- SrMo2Si2C (P4/mmm), neutral H_{i} center, 24-atom cell, from the pure elements: PBEsol formation energy E_f 0.14 eV
- AuInTe2, two-dimensional crystal: HSE12 electron affinity χ 3.58 eV